First-principles data

1. rhombohedral PbNbCSn in R3m, rhombohedral: r2SCAN+rVV10 density of states within about 0.2 eV of the Fermi energy 0.463 states/eV per atom, average Fermi velocity 6.843 10⁵ m/s
2. monoclinic CoAu2Cu in C2/m, monoclinic, 6 GPa: PBE density of states within about 0.2 eV of the Fermi energy 0.924 states/eV per atom, spin polarization near EF -70.06 %, largest single-site spin moment (m_max) 1.670 μB
3. hexagonal Ge2SiC in P-6m2, hexagonal: r2SCAN+rVV10 density of states within about 0.2 eV of the Fermi energy 0.175 states/eV per atom, average Fermi velocity 3.482 10⁵ m/s
4. rhombohedral HfTaSi2 in R-3m, rhombohedral: PBEsol density of states within about 0.2 eV of the Fermi energy 0.546 states/eV per atom, average Fermi velocity 4.661 10⁵ m/s
5. orthorhombic CrGa4 in Immm, orthorhombic: PBE (remark: not the ground state) density of states within about 0.2 eV of the Fermi energy 0.327 states/eV per atom, spin polarization near EF -32.19 %, largest single-site spin moment (m_max) 2.035 μB
6. rhombohedral MgAl2NbO6 in R32, rhombohedral: SCAN density of states within about 0.2 eV of the Fermi energy 0.449 states/eV per atom
7. TaNbMo2P4 in P3m1, +3.6% shear strain between [1-100] and [0001]: PBE density of states within about 0.2 eV of the Fermi energy 0.458 states/eV per atom, strain energy 11.05 meV per atom, shearing stress (τ) 6.436 GPa
8. orthorhombic AuAg3In3Ga in Amm2, orthorhombic, ε_biax = -1% in the (010) plane: PBEsol density of states within about 0.2 eV of the Fermi energy 0.327 states/eV per atom
9. trigonal IrPt2Ni2Si4 in P3m1, trigonal: rSCAN density of states within about 0.2 eV of the Fermi energy 0.405 states/eV per atom
10. tetragonal HgBiO2 in P4mm, tetragonal, 2 GPa: revPBE density of states within about 0.2 eV of the Fermi energy 0.978 states/eV per atom, average Fermi velocity 1.652 10⁵ m/s
11. orthorhombic TaNbW2C2N2 in Pmm2, orthorhombic, ε_biax = +4.5% in the (001) plane: LDA density of states within about 0.2 eV of the Fermi energy 0.095 states/eV per atom
12. orthorhombic AlBNAs in Pmm2, orthorhombic: PBEsol density of states within about 0.2 eV of the Fermi energy 0.204 states/eV per atom, average Fermi velocity 8.210 10⁵ m/s